Computed values

Ir4Ge5 [P21/m] / DFT (r2SCAN) / Drude plasma energy ħΩ_p 3.27 eV / RMS Fermi velocity 6.38 ×10⁵ m/s / bulk resistivity × electron mean free path 30.8 ×10⁻¹⁶ Ω m² / lowest free-carrier plasma energy 1.92 eV / maximum plasma frequency 4.66 eV / ρ × λ (best axis) 15.6 ×10⁻¹⁶ Ω m²
C10H18BF3NO3PS [P-1] / r²SCAN+rVV10 / mean Bader atomic volume of sulfur 4.8 Å3 / mean Bader atomic volume of fluorine 15.3 Å3
Sr2RhPdIn4 [Amm2] / DFT (r2SCAN) / ρλ product along the least favorable axis 22.8 ×10⁻¹⁶ Ω m²
C14H6CaCuN2O8 [P21/c] / r²SCAN+rVV10 / energy above the hull (EAH) 191 meV/atom / cohesion energy 5.67 eV atom⁻¹ / density ρ 2.15 g/cc
CsCl-type CoTi / DFT (r2SCAN) / cell volume per atom 13.3 A^3/atom
CrBaF5 [C2/c] / r²SCAN+U / electron m* (∥ c) 0.72 m0 / electron effective mass along b 37 m0
RhCoZnO4 [Imma] / r²SCAN+U / modulus of the cobalt nuclear quadrupole coupling e²Qq/h 18.2 MHz / highest nuclear quadrupole resonance frequency of cobalt 3.85 MHz / electric field gradient (EFG) Vzz at rhodium nuclei -2.03 ×10²¹ V/m² / rhodium electric field gradient (EFG) asymmetry parameter 0.57
ZnNb4Ti4 [I4/mmm] / DFT (r2SCAN) / elastic constant C11 202 GPa / elastic constant C12 96.3 GPa / elastic constant C13 120 GPa / elastic constant C33 184 GPa / elastic constant C44 45.6 GPa / elastic constant C66 50.4 GPa
SnGeSe3 [P-31m] / r²SCAN+rVV10 / selenium electric field gradient (EFG) asymmetry parameter 0.62
In2Y2La [Cmcm] / DFT (r2SCAN) / interband part of Im ε(ω) at a photon energy of 3 eV 11 / interband part of Im ε(ω) at a photon energy of 5 eV 5.1
CaIr6Si4 [P-6m2] / DFT (r2SCAN) / Fermi-level DOS including spin-orbit effects 0.31 per eV per atom / spin-orbit-corrected cohesive energy E_coh 6.15 eV atom⁻¹
Cs2RbCoC6N6 [P21/c] / DFT (r2SCAN) / modulus of the rubidium nuclear quadrupole coupling e²Qq/h 4.71 MHz / highest nuclear quadrupole resonance frequency of rubidium 2.60 MHz / electric field gradient (EFG) Vzz at cobalt nuclei -0.35 ×10²¹ V/m² / cobalt electric field gradient (EFG) asymmetry parameter 0.90 / modulus of the cobalt nuclear quadrupole coupling e²Qq/h 3.51 MHz / highest nuclear quadrupole resonance frequency of cobalt 0.687 MHz
Al3RuZr2 [P63/mmc] / DFT (r2SCAN) / Curie temperature (Tc) 70 K / TMF 89 K / paramagnetic Curie temperature θp 89 K / magnon bandwidth 276 meV
SnCa2S3 [Immm] / DFT (r2SCAN) / energy above the hull (EAH) 54 meV/atom / cohesion energy 4.46 eV atom⁻¹ / density ρ 3.43 g/cc / formation enthalpy with spin-orbit coupling -1.745 eV atom⁻¹
MgY6Te8 [Fm-3m] / r²SCAN+rVV10 / perceptual lightness L* 43 / CIE 1976 a* coordinate 2 / b* coordinate in CIELAB colour space -25 / CIELAB chroma C* 25
AuFeSb4 [P2/m] / DFT (r2SCAN) / computed VBM–CBM gap 0.00 eV
CaK3Rb3Br8 [R-3m] / r²SCAN+rVV10 / electric field gradient (EFG) Vzz at rubidium nuclei -2.35 ×10²¹ V/m² / rubidium electric field gradient (EFG) asymmetry parameter 0.79 / modulus of the rubidium nuclear quadrupole coupling e²Qq/h 7.59 MHz / highest nuclear quadrupole resonance frequency of rubidium 4.17 MHz / electric field gradient (EFG) Vzz at potassium nuclei 0.82 ×10²¹ V/m² / potassium electric field gradient (EFG) asymmetry parameter 0.53
PdEuSi [P213] / DFT (r2SCAN) / total magnetic moment per atom 2.32 μB per atom
Ti2KH2F11 [P-1] / DFT (r2SCAN) / energy above the hull (EAH) 0.0 meV/atom / cohesion energy 4.67 eV atom⁻¹ / density ρ 2.62 g/cc
CoLaPbSbO6 [Pc] / r²SCAN+U / total magnetic moment per atom 0.00 μB per atom
Tl3TeBr7 [Cm] / r²SCAN+rVV10 / per-atom electron population of the occupied Tl(6s) states 1.9 / DOS-weighted average of E − E_VBM over occupied Tl 6s states -3.47 eV / per-atom electron population of the occupied Tl(6p) states 0.8 / per-atom electron population of the occupied Te(5s) states 2.0 / DOS-weighted average of E − E_VBM over occupied Te 5s states -11.11 eV / per-atom electron population of the occupied Te(5p) states 2.8
La5NiAu2 [Pbam] / DFT (r2SCAN) / Fermi-level DOS including spin-orbit effects 1.10 per eV per atom
IrBiSb [P21/c] / DFT (r2SCAN) / nearest-neighbour Ir–Sb distance 2.58 angstrom / nearest-neighbour Ir–Bi distance 2.80 angstrom
CaAg6O8 [Fm-3m] / DFT (r2SCAN) / highest nuclear quadrupole resonance frequency of oxygen 2.71 MHz
ScMgCa2Se4 [P2/m] / DFT (r2SCAN) / K0 63 GPa
UCuRbTe3 [Cmcm] / r²SCAN+rVV10 / mean Bader atomic volume of rubidium 28.5 Å3 / mean Bader atomic volume of copper 16.4 Å3 / mean Bader atomic volume of uranium 22.3 Å3 / mean Bader atomic volume of tellurium 43.4 Å3
Ga2Zn4Ba3 [C2/m] / DFT (r2SCAN) / cell volume per atom 28.6 A^3/atom
Fe2ZrP2 [P-3m1] / DFT (r2SCAN) / largest local spin moment inside an integration sphere 2.01 Bohr magnetons
Zn2PtTi2 [I4/mmm] / DFT (r2SCAN) / Fermi-level DOS projected onto Ti 3d orbitals (per eV per Ti atom) 0.72 / Fermi-level DOS projected onto Pt 5d orbitals (per eV per Pt atom) 0.22 / Fermi-level DOS projected onto Zn 3d orbitals (per eV per Zn atom) 0.010
Zr2ZnAl [P4/mmm] / DFT (r2SCAN) / unscreened plasma energy of the conduction electrons 3.92 eV / minimum Drude plasma frequency over polarization directions 2.90 eV / first (lowest) plasmon energy 15.84 eV / negative of the ratio of the real to the imaginary part of the permittivity at 633 nm 0.03 / percentage of solar radiation absorbed by an opaque slab 43 % / light transmittance τv of a 10 nm layer 29 %
SnIn2Pt9 [P4/mmm] / DFT (r2SCAN) / per-atom electron population of the occupied Sn(5s) states 1.4 / occupied Sn 5s band center relative to the Fermi level -7.84 eV / per-atom electron population of the occupied Sn(5p) states 2.5 / occupied Sn 5p band center relative to the Fermi level -5.17 eV
Zn5Rh6Y [Immm] / DFT (r2SCAN) / mean Bader effective charge QB of Y 1.60 e / mean Bader effective charge QB of Rh -0.59 e / mean Bader effective charge QB of Zn 0.39 e